Calculated properties

Q: What does derived from the RPA on the spins' coupling (on r2SCAN+U's orbitals) give for MnSc2Se2S2 in Cm?
A: The RPA energy of the ferromagnetic state relative to the most stable antiparallel order is 7 meV per magnetic atom.

Q: What does derived from the RPA on the spins' coupling (on r2SCAN+U's orbitals) give for Ni2V4O9 in Cc, no. 9?
A: The RPA energy of the ferromagnetic state relative to the most stable antiparallel order is 25 meV per magnetic atom.

Q: What does derived from the RPA on the spins' coupling (on r2SCAN+U's orbitals) give for AgCoF6 in P-1 (remark: too small to rank the orders)?
A: The RPA energy of the ferromagnetic state relative to the most stable antiparallel order is -1 meV per magnetic atom.

Q: What does derived from the RPA on the spins' coupling (on r2SCAN+U's orbitals) give for Bi2FeGaO6 in P1, no. 1?
A: The RPA energy of the ferromagnetic state relative to the most stable antiparallel order is 70 meV per magnetic atom.